First-principles data

[RPBE//r²SCAN+rVV10] O-covered Ag(111) at a coverage of 20.8 O atoms/nm², starting from the clean surface, reaction 1/2 O2(g) → O(surface), cell area 0.86 nm² (remark: r2SCAN+rVV10 missed its lab check; a rebuilt layer, which a real surface needn't reach; the slab may be too thin): average reaction energy from zero to this coverage = 0.04 eV, average reaction energy from 13.9 per nm² to this coverage = 0.11 eV
[PBEsol] bare Mo(110), band of the C-H stretch of CH bonded to two C and Co (the lower in wavenumber of 2 such; 2 modes per cell) at the reacting site after the step CoCp(CO)2 → Co(C5H5)(CO)* + CO*, 1.1 nm² cell (remark: the product may have lower forms): average bond length for the stretching mode = 1.100 angstrom
[r²SCAN+rVV10] a 3-atom Ni cluster on hydroxylated monoclinic HfO2(-111), with 2.3 terminal OH and 2.3 bridging OH per nm², lowest flat-lying form: minimum Ni–Ni distance within the cluster = 2.17 angstrom, distance to the nearest surface O atom = 1.87 angstrom, net Bader charge of the cluster = 0.32 e, sum of the Hirshfeld spin moments of the cluster atoms = 2.2 μB, adhesion energy from a single-point free-cluster reference at the supported geometry (positive if bound) = 4.43 eV
[HSE06] diamond cubic Si, substitutional sulfur dopant next to a substitutional platinum dopant, lowest-energy configuration for each charge state: defect relaxation volume in charge state +1 at EF = E_VBM = -4.2 Å³, relaxation volume of the defect with charge +1, electron chemical potential at the CBM = -7.1 Å³, minimum dE_f/dε over defect orientations for biaxial tensile strain in the (001) plane, q = +1, EF at the VBM = -17 meV/%, largest (most positive) strain derivative of the formation energy among defect orientations, (001) biaxial tension, charge state +1, Fermi level at the valence band maximum = 58 meV/%, strain derivative of the defect formation energy for uniaxial stress along [110] (tensile strain positive), charge state +1, EF at the VBM, minimum over defect orientations = -34 meV/%, max ∂E_form/∂ε for [110] uniaxial stress, tension positive, maximum taken over orientations, charge state q = +1, εF = VBM = 88 meV/%
[LC-ωPBE-D3(BJ)/SMD//B3LYP-D4] H2SO5-induced Si–C bond oxidation in aqueous medium for a cluster mimicking low-k SiOC:H (Si(OH)2F-CH3), multi-step oxidation pathway, 3 extra explicit waters, 1 mol L⁻¹ pre-associated etchant (remark: this method missed its lab check): ΔG‡ at 25 °C (maximum rise in G from the reactants or any prior minimum) = 167.1 kJ mol⁻¹, log10 k (Eyring, per bond, k in s⁻¹, 25 °C, 1 M preassociated etchant) = -16.5
[r²SCAN molecular dynamics] bare Pd(111), recoil ejection of Pd from the surface, kick along the outward normal to the Pd atom, which has 9 Pd-Pd bonds to the surface and is outermost, 0.79 nm² cell at 0 K, one trajectory after a recoil of 5.729 eV: backward pull on the Pd atom 159.88 fs into the trajectory = 0.75 eV/Å, backward pull on the Pd atom 207.88 fs into the trajectory = 0.36 eV/Å
[r²SCAN+rVV10] amorphous SiO2 with 4.1 OH per nm², band of the C-C stretch of CH3 bonded to C (mixed with the rock of CH3 bonded to C; N-C stretch of CH3 bonded to N; the higher in wavenumber of 2 such; one mode per cell) at the reacting site after the step (O)2Hf(NEtMe)2* + H2O → (O)2Hf(NEtMe)(OH)* + HNEtMe (earlier: Hf(NEtMe)4 binds at O-H and loses NEtMe as HNEtMe, then the grafted group loses NEtMe as HNEtMe to another O-H), 1.5 nm² cell (remark: such values missed their lab check in r2SCAN+rVV10; one small patch, and a learned potential made the glass; the product may have lower forms): harmonic vibrational frequency = 1075 cm⁻¹
[PBEsol on HSE06 geometries] monoclinic ZrO2 in P21/c, C on O's site next to Cl on O's site, charge -2, spin 1/2, on the O site with 4 Zr at a mean 2.21 Å and the O site with 3 Zr at a mean 2.09 Å, about C1 symmetry, nucleus: Zr with 7 O at 2.06 to 2.28 Å, 3.11 Å from the atom with the most spin: spin-up minus spin-down electron count in the atom's Voronoi cell = 0.165 electrons